First-principles data

Zn2SnSiO6 (R3), +3% biaxial strain in the (11-20) plane, other dimensions held
functional: DFT-r2SCAN
average distance from each atom to its closest neighbor: 1.892 angstrom
shortest Sn–neighbor distance in the first coordination shell: 2.052 angstrom
maximum distance from Sn to its first-shell neighbors: 2.182 angstrom

NiAl (Pm-3m), on the lattice of PdAl
functional: DFT-r2SCAN
average distance from each atom to its closest neighbor: 2.643 angstrom
Ni-site bond length averaged over the 8 nearest neighbours: 2.643 angstrom

PdNb2S6, sheet, -1% biaxial strain in its plane
functional: DFT-PBEsol
average distance from each atom to its closest neighbor: 2.383 angstrom
vertical distance between the top and bottom atoms: 3.690 angstrom
shortest S–neighbor distance in the first coordination shell: 2.317 angstrom
maximum distance from S to its first-shell neighbors: 2.578 angstrom

W2Zr2S5Se3 (No. 156), at the lattice parameters of W2Mo2S5Se3
functional: PBE+D3(BJ)
average distance from each atom to its closest neighbor: 2.485 angstrom
Zr-site bond length averaged over the 6 nearest neighbours: 2.491 angstrom

BaBiS2F (No. 129), at the lattice parameters of SrBiS2F
functional: PBE+D3(BJ)
average distance from each atom to its closest neighbor: 2.586 angstrom
Ba-site bond length averaged over the 4 nearest neighbours: 2.583 angstrom

VSiC2 (P63mc), on the lattice of TaSiC2
functional: DFT-PBEsol
average distance from each atom to its closest neighbor: 1.968 angstrom
V-site bond length averaged over the 4 nearest neighbours: 2.022 angstrom

ZrTaC2 (No. 123), under biaxial strain of +1.6% in the (001) plane, other dimensions fixed
functional: DFT-PBE
average distance from each atom to its closest neighbor: 2.281 angstrom
shortest Ta–neighbor distance in the first coordination shell: 2.281 angstrom
maximum distance from Ta to its first-shell neighbors: 2.331 angstrom

TiSi2O6 (No. 21), under biaxial strain of -3% in the (001) plane, other dimensions fixed
functional: DFT-PBE
average distance from each atom to its closest neighbor: 1.629 angstrom
shortest Ti–neighbor distance in the first coordination shell: 1.791 angstrom
maximum distance from Ti to its first-shell neighbors: 1.791 angstrom

vanadium dioxide (VO2) (No. 136), at the lattice parameters of NbO2
functional: DFT-PBEsol
average distance from each atom to its closest neighbor: 1.931 angstrom
V-site bond length averaged over the 6 nearest neighbours: 2.019 angstrom

BaCaTi2O6 (No. 25), at the lattice parameters of BaSrTi2O6
functional: DFT-PBEsol
average distance from each atom to its closest neighbor: 2.027 angstrom
Ca-site bond length averaged over the 12 nearest neighbours: 2.787 angstrom

Ca2LaTaO6 (Pmm2), on the lattice of Pb2LaTaO6
functional: DFT-PBEsol
average distance from each atom to its closest neighbor: 2.049 angstrom
Ca-site bond length averaged over the 6 nearest neighbours: 2.506 angstrom

Hg2SeTe (No. 156), at the lattice parameters of Cd2SeTe
functional: DFT-PBE
average distance from each atom to its closest neighbor: 2.737 angstrom
Hg-site bond length averaged over the 4 nearest neighbours: 2.779 angstrom